First-principles data

CCSD(T)//ωB97X-D3(BJ) gives gaseous MoH2Cl (name: chlorodihydridomolybdenum) (remark: not checked against measurements) a vertical ionisation energy (VIE) of 8.92 eV, an adiabatic ionisation energy to the rearranged cation of 8.05 eV, a vertical electron affinity EA_v of 1.26 eV, an electron affinity (adiabatic) of 2.03 eV and a vertical detachment energy (VDE) of the anion of 2.67 eV.
HISS predicts that hydrogen interstitial close to the amorphous HfO2/amorphous InGa3Zn2O8 interface (3.4 Å from interface 2 in a-HfO2, bonded to 1 O for q = +1 and to 2 Hf for q = -1) (remark: one site in one model; the same calculation in HSE06 missed its lab check) has a U_eff (q = 0) of -3.36 eV.
r2SCAN+rVV10 predicts that F2/C54-TiSi2(001), clean surface (coverage 0.64 per nm², reacted: split into 2 × F (on Ti), 1 F-F bond opened) (remark: the thin slab distorts; the surface is metastable, as it has a lower form) has a QTAIM net charge on the adsorbate's original atoms of -1.36 e and a ΔΦ of 0.54 eV.
RPBE-D3//r2SCAN+rVV10 gives MoCl5 on Cl-terminated Si0.5Ge0.5(100)-(2×1), with one Cl per dimer atom (adsorbed as the whole molecule, 0.82 per square nanometre) (remark: not checked against measurements; one random arrangement of the alloy) an adsorption energy (negative if bound) of -0.32 eV.
ωB97M-V//PBE0-D3(BJ) predicts that the gas-phase reaction SiF3(OH) → SiF3 + OH (remark: not checked against measurements) has a bond dissociation enthalpy (BDE) at 298 K of 581.4 kJ mol⁻¹, a Gibbs energy change on reaction at 298 K and 1 bar of 536 kJ mol⁻¹, a Gibbs energy change on reaction at 500 K and 1 bar of 506 kJ mol⁻¹ and a Gibbs energy change on reaction at 700 K and 1 bar of 475 kJ mol⁻¹.
DFT (r2SCAN) predicts that interfacial Cu in the Mo(110)/SiO2(0001) coincidence interface (crystalline SiO2, α-quartz structure, O-terminated) (substituting at the Mo site of greatest compression, areal density one solute per 1.19 nm², 17:6 cell matching, rotation angle 4.7°, SiO2 in-plane strains of -0.9% and -4.3%) (remark: not checked against measurements; an idealized interface, with no sites tried inside the SiO2; the partner has distorted) has an E_seg relative to a substitutional site in bulk Mo (negative if bound) of -0.61 eV.
HSE06 (partly with r2SCAN force constants) + T-matrix and Boltzmann transport gives As on Ge's site in rutile GeO2 (P42/mnm) (charge +1, no free-carrier scattering, 1e20 defects/cm³) (remark: the same calculation in r2SCAN missed its lab check on dopants that give free carriers; the defect's scattering is probably a little low; the change in the bonds probably reaches beyond the atoms calculated) an average phonon-defect scattering rate at 1.5 THz of 0.036 ns⁻¹, an average phonon-defect scattering rate at 2 THz of 0.12 ns⁻¹, an average phonon-defect scattering rate at 3 THz of 0.79 ns⁻¹, an average phonon-defect scattering rate at 4 THz of 3.6 ns⁻¹, an average phonon-defect scattering rate at 6 THz of 19 ns⁻¹ and an average phonon-defect scattering rate at 8 THz of 25 ns⁻¹.
r2SCAN+rVV10 predicts that the reaction Ru(tmm)(CO)3 → Ru(tmm)(CO)2* + CO (Ru(tmm)(CO)3 = tricarbonyl(trimethylenemethane)ruthenium) at a full inhibitor layer of 3-hexyne (bound by hexyne + H* → C6H11*; 3.0 per nm²) on hydroxylated monoclinic ZrO2 (-111) surface with a bridging OH density of 4.5 nm⁻² (1.33 nm² periodic slab model) (remark: not checked against measurements; from a constrained structure, not a true saddle) has a ΔE‡ relative to the separated reactants of 3.84 eV, a transition-state energy relative to the adsorbed state of 4.31 eV and an increase in TS energy caused by the inhibitor, relative to the uninhibited surface, each at its best site of 3.14 eV.
DFT (r2SCAN) predicts that the complex formed by interstitial O and a substitutional C impurity at the Si site in α-quartz SiO2 (P3221) (most stable configuration of each charge state) (remark: not checked against measurements) has an ε(+1/0) − E_v of 0.95 eV, a pressure coefficient of ε(+1/0) − E_V of 0 meV/GPa and a d(E_C − E_T)/dp, +1/0 level of 93 meV/GPa.
ωB97M-V without VV10//ωB97X-D3(BJ) predicts that gaseous TiCl3(NEtMe) (name: trichloro(ethylmethylamido)titanium) (remark: not checked against measurements) has a mean static electronic polarizability ⟨α⟩ of 18.9 Å3.
scalar-relativistic CCSD(T) gives an isolated pair of neutral K and Xe atoms (lowest electronic state found, relative to the separate atoms) (remark: not checked against measurements) an interatomic potential at 0.4 Å of 3272.7 eV, an interatomic potential at 0.45 Å of 2391.3 eV, an interatomic potential at 0.5 Å of 1798.6 eV, an interatomic potential at 0.6 Å of 1040.8 eV, an interatomic potential at 0.7 Å of 631.8 eV and an interatomic potential at 0.8 Å of 411.8 eV.
r2SCAN-D4//ωB97X-D3(BJ) predicts that the gas-phase dissociative electron attachment e⁻ + InCl2(NEt2) → InCl2⁻ + NEt2 (remark: not checked against measurements) has a thermodynamic threshold (T = 0 K) of -1.10 eV.
r2SCAN+rVV10 predicts that monoclinic Hf0.5Zr0.5O2, space group P21/c (Hf16Zr16O64 SQS supercell, one configuration, matched to the polar phase's (011) plane at +1% biaxial strain, own lowest-energy orientation) has a CN_eff(Hf) of 6.4, a mean interatomic distance from Hf to its bonded neighbors of 2.118 Å, a CN_eff(Zr) of 6.4, a mean interatomic distance from Zr to its bonded neighbors of 2.129 Å, a CN_eff(O) of 3.3 and a mean interatomic distance from O to its bonded neighbors of 2.124 Å.
RPBE//rev-vdW-DF2 predicts that F loss from SiF2CH3* to give SiFCH3* and F* on the Si-terminated (10-11) facet of hexagonal-phase MoSi2 (remark: not checked against measurements) has a ΔE_r (each adsorbed species calculated separately) of 0.01 eV.
rev-vdW-DF2 gives the reaction Al(CH3)3* → Al(CH3)2* + CH3* on Al/Ni-terminated NiAl(110) precovered with 3.7 (Cp) per nm² (periodic surface cell of 1.64 square nanometres) (remark: the barrier may be too high, as the path starts above the reactants' lowest state; the saddle has no imaginary mode on a rigid slab; the saddle is mainly another motion than the bond's breaking) a length of the breaking Al-C bond in the transition state of 2.06 Å, a transition-state net Bader charge of the adsorbate of -0.13 e and a ZPE correction to the forward barrier of 0.04 eV.
DFT (r2SCAN) gives β-Ga2O3 (space group C2/m) doped with 6.3×10²⁰ cm⁻³ W substituting for 1.67% of the Ga (neutral dopants periodically arranged on C_s sites with 6-fold oxygen coordination, undoped lattice constants from r2SCAN, SOC omitted) (remark: not checked against measurements; dopant states pin the Fermi level, so the carrier count is an estimate) a rigid-band Fermi level above the CBM of the pristine host at the same electron density of 0.366 eV and a density of states at the Fermi energy for a rigid-band model of the pristine host with equal electron density of 6.9e+20 per eV per cm³.